* amorphous Si40C44H60 (SiC:H, [H] = 42 at.%), reaction Si-Si + H2 → Si-H + H-Si of one molecule with one Si-Si bond, at one 2.41 Å bond picked as typical, with the attacked Si bonded to 3 C and 1 Si, and the leaving Si to 3 C and 1 Si at angles of 100°, 104° and 118° to the bond: PBE0-D3(BJ) on r²SCAN+rVV10 geometries (remark: the glass is a bond-switching model; the highest of 4 saddles; the search may have missed a lower form) computed HOMO–LUMO gap of the transition-state cell at Γ 3.16 eV
* isolated As⁰–I⁰ atom pair, lowest electronic state found, spin-unrestricted: scalar-relativistic r²SCAN N↑ − N↓ at 0.9 Å separation 2, N↑ − N↓ at 1 Å separation 2, N↑ − N↓ at 1.1 Å separation 2, N↑ − N↓ at 1.2 Å separation 2, N↑ − N↓ at 1.3 Å separation 2, N↑ − N↓ at 1.4 Å separation 2
* the aqueous cleavage of the Si-O bond of Si(CH2NH2)(OH)2-OSiH3 (a cluster model of a low-k film or a silane's monolayer) by OH⁻, 3 further explicit waters, etchant at 1 mol/L, an alternative to the lowest path found, associative path: ωB97M-V/SMD//B3LYP-D4 (remark: this method missed its lab check) Gibbs energy of activation at 25 °C taken as the largest increase from the reactants or any preceding minimum 69.3 kJ mol⁻¹
* Br-terminated Si(001)-(2×1), reaction H(g) + Br* → HBr(g) (abstraction by a radical) at a surface Si atom, 2.36 nm² cell: RPBE//r²SCAN+rVV10 (remark: not checked against measurements) adsorption energy before reaction (negative if bound) 0.06 eV, E(separated products) − E(separated reactants) -0.84 eV, reaction energy ΔE, separated reactants → adsorbed products (before desorption) -0.72 eV, desorption energy E_des (gaseous product) -0.12 eV
* osmium in #194, free-standing (0001) slab, 4.1 nm thick,, 19 atomic layers, 300 K, current along [11-20]: RPBE on rescaled r²SCAN geometries (remark: not checked against measurements; a lower magnetic state may have been missed) width-normalized ballistic conductance 64.1 G₀/nm, ballistic conductance normalised to cross-sectional area 1.20 ×10¹⁵ S/m², conductance per unit cross section relative to bulk in the ballistic limit 1.03, ratio of electrical conductivity to that of the bulk for a common constant relaxation time 0.967
* ZnEt2 adsorbed on bare RuAl(110), coverage 1.00 per nm², reacted: split into ZnC2H5 (on Ru) and C2H5 (on Ru), 1 Zn-C bond opened: rev-vdW-DF2 (remark: the same calculation in r2SCAN+rVV10 missed its lab check; other products may be lower) adsorption energy of the reacted state relative to the gas-phase molecule (negative if exothermic) -2.40 eV
* calcium monosilicide in #63, migration of a lattice Si atom into a neighboring V_Si site, 3.9 Å jump with fractional vector 0, 0, -1: DFT-PBEsol (remark: not checked against measurements) energy barrier E_b 2.27 eV
* zinc-blende GaP in F-43m, Ti on Ga's site, charge +1: DFT-PBEsol (remark: from a small supercell, whose images affect the defect strongly) direction-independent on-site spring constant k of titanium 13.2 eV/Å²
* fcc iridium in #225, complex formed by an iridium vacancy and vanadium at a substitutional site, in the lowest form on its migration path: DFT (r2SCAN) (remark: a rival form or path lies close; the same calculation in PBEsol missed its lab check) V_rel -6.8 Å³
* amorphous In-Ga-Zn-O (In:Ga:Zn = 2:1:3), Zn atom (bonded to 5 O at 1.94 to 2.25 Å), defect-free, quenched sample 2: DFT (r2SCAN) (remark: such values missed their lab check; a learned potential made the glass) ⁶⁷Zn quadrupole coupling C_Q (eQV_zz/h) -25.3 MHz, quadrupolar asymmetry parameter η_Q 0.61
* hydrogen interstitial defect in amorphous In-Ga-Zn oxide of metal composition In:Ga:Zn = 2:2:1, mean over samples: hybrid DFT (HSE06) (remark: a learned potential made the glass; the activation energy is too high, to judge by measurements) long-range migration barrier from the lowest-energy site, charge state +1 1.36 eV
* CuAl in C2/m, interstitial Cu, cell with β = 125°: r²SCAN + dilute-defect thermodynamics (remark: not checked against measurements) low-temperature effective formation energy at exact stoichiometry 0.50 eV
* anatase TiO2(101) following replacement of oxygen by bromine on the bare surface, 3.4 O/nm² removed and 2 Br added per O, reaction O(surface) + Br2(g) → 2 Br(surface) + 1/2 O2(g), 1.16 nm² cell: rev-vdW-DF2//r²SCAN+rVV10 (remark: not checked against measurements) ΔE_r averaged over coverage from 0 to this value 0.78 eV
* cleavage of the Si–O bond by aqueous F⁻ in the Si(OH)3-OSiH3 cluster model of SiO2, 6 further explicit waters, etchant at 1 mol/L, associative path: LC-ωPBE-D3(BJ)/SMD//B3LYP-D4 (remark: this method missed its lab check) free energy of the pre-reaction complex with respect to the isolated reactants at 25 °C 4.1 kJ mol⁻¹, ΔG_TS1 relative to the sum of the isolated reactants (Si–F bond making, T = 25 °C) 40.9 kJ mol⁻¹, relative Gibbs energy of the intermediate adduct (25 °C, separated reactants taken as zero) 19.9 kJ mol⁻¹, free energy of the second transition state (Si–O bond breaking) relative to the isolated reactants at 25 °C 66.4 kJ mol⁻¹, Gibbs free energy of the product complex relative to the separated reactants at 25 °C 22.6 kJ mol⁻¹
* amorphous SiO2 with 4.1 OH per 100 Å² of surface, reaction O-H* + MoCp2H2 → O-MoH(C5H5)2* + H2 (MoCp2H2 = bis(cyclopentadienyl)dihydridomolybdenum), 1.45 nm² cell, gas at 10 Pa: transition-state theory on HSE06-D3(BJ)//r²SCAN+rVV10 (remark: r2SCAN+rVV10 missed its lab check on sticking probabilities; a higher saddle may lie on the way; one patch of a glass that a learned potential made; the adsorbed and transition states count from slightly different forms of the surface; the reference surface relaxed to a lower form; the slab has a lower form; the surface rearranged as it relaxed) log10(r_net / s⁻¹) per site at 150 °C, competing reactions neglected -5.5, log10(r_net / s⁻¹) per site at 250 °C, competing reactions neglected -3.2, log10(r_net / s⁻¹) per site at 350 °C, competing reactions neglected -2.7, log10(r_net / s⁻¹) per site at 450 °C, competing reactions neglected -2.3
* bare TiN(100), reaction phenol → C6H5O* + H* (by C-H scission, on the surface's metal atoms), 1.16 nm² cell, gas at 10 Pa: transition-state theory on rev-vdW-DF2//r²SCAN+rVV10 (remark: this method missed its lab check on sticking probabilities; with estimated vibrations) E_a(from adsorbed state, 250 °C) in the Arrhenius rate law 1.44 eV, log10[k(250 °C)/s⁻¹] for the adsorbed precursor state reacting -1.3, log10 k_r (reverse reaction, k_r in s⁻¹) at 250 °C 6.8, log10 of the reaction probability at 250 °C -10.5